First-principles data

* H/Ag(111) with 20.8 H atoms nm⁻² adsorbed on the originally clean surface, surface area of 0.86 nm² per cell: r2SCAN+rVV10 (remark: a rebuilt layer, which a real surface needn't reach; from a provisional projection) ⟨ICOHP⟩ of H–Ag bonds, added H bound to 3 Ag -1.30 eV, ICOBI_avg (H–Ag) for added H with 3 H–Ag bonds 0.19